Simulation summary

MgIn2HfO6 in R3, #146
functional: LDA
remark: doubtful: it includes the strain energy of another functional's geometry
formation energy per atom: -2.73 eV per atom

Cs4AuCuAs2 in C2/m, #12
functional: AM05
formation energy per atom: -0.35 eV per atom

In2SiS in I-42d, #122
functional: r2SCAN
formation energy per atom: -0.28 eV per atom

AuCu2Zn in I4/mmm, #139
functional: r2SCAN
formation energy per atom: -0.12 eV per atom

chalcopyrite BeGeP2
functional: revTPSS
remark: doubtful: it includes the strain energy of another functional's geometry
formation energy per atom: -0.27 eV per atom

Fe3Al2Si in P4/mmm, #123
functional: SevenNet-0 (machine-learned potential)
formation energy per atom: -0.46 eV per atom

Mo2TiC3 in I4/mmm, #139
functional: RPA@r2SCAN
formation energy per atom: -0.28 eV per atom

Rb2NaZnF6 in Fm-3m, #225
functional: PBEsol
formation energy per atom: -2.41 eV per atom

Rh2AuAl in P4/mmm, #123
functional: WC
formation energy per atom: -0.38 eV per atom

K4AuI2Cl in P2/m, #10
functional: r2SCAN
formation energy per atom: -1.51 eV per atom

Cu3Ge (copper germanide) in I4/mmm, #139
functional: r2SCAN
formation energy per atom: 0.04 eV per atom

Rb2ZnGeS4 in I-42m, #121
functional: rSCAN
formation energy per atom: -1.02 eV per atom

SrGaBS4 in P4/nbm, #125
functional: HSE06
formation energy per atom: -1.17 eV per atom

GeSi2 in P3m1, #156
functional: PBEsol+SOC
remark: doubtful: it includes the strain energy of another functional's geometry
formation energy per atom: 0.02 eV per atom

K2MgCdP2 in P-4m2, #115
functional: r2SCAN
formation energy per atom: -0.64 eV per atom

FeCoNi2 in P4/mmm, #123
functional: r2SCAN
formation energy per atom: -0.11 eV per atom

Ti3NbC2N2 in Pmm2, #25
functional: r2SCAN
formation energy per atom: -0.90 eV per atom

Cs2RbInF6 in R-3, #148
functional: HSE06
remark: doubtful: it includes the strain energy of another functional's geometry
formation energy per atom: -2.85 eV per atom

half-Heusler LiAlGe
functional: PET-MAD-S 1.6 (machine-learned potential)
formation energy per atom: -0.36 eV per atom

Ru2Cu3 in I4/mmm, #139
functional: LDA
formation energy per atom: 0.30 eV per atom

SrPbHf2O6 in Imm2, #44
functional: PBEsol
formation energy per atom: -3.07 eV per atom

YZrF6 in Fm-3m, #225
functional: SevenNet-0 (machine-learned potential)
formation energy per atom: -3.61 eV per atom

LaScSbTe in R3m, #160
functional: MS1
formation energy per atom: -1.31 eV per atom

Ba2Au4ZnGaIn2 in C222, #21
functional: AM05
formation energy per atom: -0.49 eV per atom